[HSE06] trigonal barium lanthanum selenide BaLa₂Se₃ (space group P-3m1): calculated energy gap = 0.00 eV
[mTASK] tetragonal ordered Sn₀.₅Si₀.₅S₂ (space group I-4): calculated energy gap = 3.35 eV